Crystal, Symmetry, System, Functional, Remark, Result
monoclinic B1 K1 Se3 Tl2, No. 11, "gap: HSE06, wavelength: 589, thickness: 500", "an independent-particle absorption spectrum (r2SCAN, shifted to HSE06's gap)", -, calculated offset of the absorption edge above Eg 0.35 eV; optical constant n at 589 nm 3.01; optical anisotropy Δn (589 nm) 0.736
cubic Li1 Se2 Sm1, No. 227, -, PBE, 4f moments left out, net magnetic moment μ 0.00 Bohr magnetons per atom
tetragonal Cr1 O4 Y1, No. 88, -, r2SCAN, -, crystallographic density Dx 4.84 g/cm3; E_hull (compound itself excluded from the hull) 9 meV per atom; energy of cohesion 5.99 eV atom⁻¹
KBaFeO2, P4/nmm, -, r2SCAN, -, crystallographic density Dx 4.28 g/cm3; E_hull (compound itself excluded from the hull) 158 meV per atom; energy of cohesion 4.35 eV atom⁻¹; N(EF) 0.05 per eV per atom